* H2O adsorbed on Mo(110) with an O precoverage of 10.7 nm⁻², simulation cell of 1.12 nm² in the surface plane: rev-vdW-DF2 (remark: the layer rearranges into a lower form than its reference) net QTAIM charge on the adsorbate 0.07 e, adsorbate-induced work function change -0.79 eV, ω_max of the adsorbate (harmonic) 3611 cm⁻¹
* CsCl-type YAu, cell and coordinates from the r²SCAN meta-GGA: HSE Sharvin conductance per unit area through the (001) plane 0.566 ×10¹⁵ S/m², Sharvin conductance per unit area through the (110) plane 0.628 ×10¹⁵ S/m², Sharvin conductance per unit area through the (111) plane 0.646 ×10¹⁵ S/m²